- (100) stannite copper cadmium germanium selenide surface, 11.5 Å film: PET-MAD-S 1.6 (machine-learned potential) surface energy σ 0.70 J/m²
- TiRuO4 in P-421m, (100) surface, 9.3 Å film: MACE-MPA-0 (machine-learned potential) surface energy σ 0.92 J/m²
- (11-20) AuCu2 surface in P-3m1, 4.1 Å film: PBE surface energy σ 1.19 J/m²
- (100) YZnAsO surface in P4/nmm, 4.0 Å film: LDA (remark: doubtful: it includes the strain energy of another functional's geometry) surface energy σ 0.97 J/m²
- Cu2GaAl2 in P3m1, (11-20) surface, 4.1 Å film: PET-OMat-S (machine-learned potential) surface energy σ 0.93 J/m²
- (010) tantalum(V) oxide surface in Pmmn, 6.6 Å film: PBE surface energy σ 0.63 J/m²
- ThWB4 in Cmmm, (010) surface, 14.4 Å film: r²SCAN+SOC (remark: doubtful: it includes the strain energy of another functional's geometry) surface energy σ 2.33 J/m²
- (010) ordered Sn0.5Ge0.5O2 surface in Cmmm, 9.8 Å film: LDA (remark: doubtful: it includes the strain energy of another functional's geometry) surface energy σ 1.43 J/m²
- (110) CsTlClI surface in P4mm, 7.0 Å film: PET-MAD-S 1.6 (machine-learned potential) surface energy σ 0.09 J/m²
- (11-20) FeMo2 surface in P-3m1, 8.7 Å film: PET-OMat-S (machine-learned potential) surface energy σ 2.54 J/m²
- (001) TiGeSi surface in C2/c, 6.5 Å film: r²SCAN+rVV10 (remark: doubtful: it includes the strain energy of another functional's geometry) surface energy σ 2.02 J/m²
- (010) ordered MgS0.5Te0.5 surface in Cm, 6.5 Å film: SevenNet-l3i5 (machine-learned potential) surface energy σ 0.36 J/m²
- (110) CoTi surface in Pm-3m, 12.5 Å film: RPBE (remark: doubtful: it includes the strain energy of another functional's geometry) surface energy σ 1.72 J/m²
- (100) AgCuAu2Sn2 surface in Immm, 8.0 Å film: PBE surface energy σ 0.64 J/m²
- (11-20) BaAg2S2 surface in P-3m1, 6.6 Å film: SevenNet-0 (machine-learned potential) surface energy σ 0.39 J/m²
- half-Heusler ScPdSb in F-43m, (110) surface, 8.9 Å film: r²SCAN surface energy σ 1.32 J/m²
- (11-20) α-molybdenum diboride surface, 10.6 Å film: PET-MAD-S 1.6 (machine-learned potential) surface energy σ 1.98 J/m²
- (10-10) Nb2AlC MAX phase surface in P6_3/mmc, 13.4 Å film: MACE-MPA-0 (machine-learned potential) surface energy σ 2.57 J/m²
- (11-20) ordered Mg0.5Zn0.5O surface in R3m, 6.5 Å film: PBE+D3(BJ) (remark: doubtful: it includes the strain energy of another functional's geometry) surface energy σ 1.51 J/m²
- (0001) hcp metallic lithium surface in P6_3/mmc, 7.6 Å film: MEAM (force field) surface energy σ 0.37 J/m²
- (100) GeTiO4 surface in Cmmm, 12.8 Å film: LDA (remark: doubtful: it includes the strain energy of another functional's geometry) surface energy σ 0.85 J/m²
- C49 TiSi2 in Cmcm, (001) surface, 7.1 Å film: PBE (remark: doubtful: it includes the strain energy of another functional's geometry) surface energy σ 1.67 J/m²
- GaAl2PAs2 in P3m1, (11-20) surface, 5.9 Å film: r²SCAN+D3(BJ) (remark: doubtful: it includes the strain energy of another functional's geometry) surface energy σ 1.05 J/m²
- (110) molybdenum surface in Im-3m, 8.9 Å film: PBE surface energy σ 2.89 J/m²; vs lab value: Mo (Im-3m): mean surface energy 1.96 J/m² (solid-vapor, at the melting point)